- triclinic ordered Mg$_2$Zr$_{0.5}$Ti$_{0.5}$O$_4$ in P$\bar{1}$, no. 2: HSE06+BSE binding energy of the lowest direct exciton 1.333 eV, energy of the lowest bright exciton 3.743 eV, refractive index at 589 nm with excitons 2.009